First-principles data

Within GGA-PBEsol, Sr2UZnO6 in Fm-3m, #225 is found to have a formation energy of -2.76 eV/atom. MnCoF6 in R-3, #148 was studied in r2SCAN+rVV10, where its formation energy equals -2.58 eV/atom.